Calculated properties

m-HfO₂, oxygen divacancy (V_O–V_O), charge +1, spin 1/2, on the O site with 4 Hf at a mean 2.20 Å and the O site with 3 Hf at a mean 2.08 Å, about C1 symmetry, nucleus: Hf with 5 O at 2.02 to 2.16 Å, 4.06 Å from the atom with the most spin by HSE (remark: hardly checked against measurements for such a metal; the orbital term is left out, and may be large; the isotropic part lacks core polarization) → principal ¹⁷⁷Hf hyperfine value (smallest in size) 35.4 MHz, principal ¹⁷⁷Hf hyperfine value (middle in size) 37.5 MHz, principal ¹⁷⁷Hf hyperfine value (largest in size) 57.4 MHz